Formula  Space group  Functional  Volume [Å³/atom]
Cs2BrCl5  P21/m  r2SCAN+rVV10  33
Th2BiTe  P4/mmm, #123  r2SCAN+rVV10  29
Cu2GaBSe4  I-4, #82  r2SCAN  19
YMoO3  Pnma, #62  r2SCAN+U  12
Cu2WTe4  I-42m, #121  r2SCAN+rVV10  28
Cu3Al4Si4  Ibam, #72  PBEsol  14
GaSiCN  P3m1  r2SCAN  11
YWO3N  P41, #76  r2SCAN  13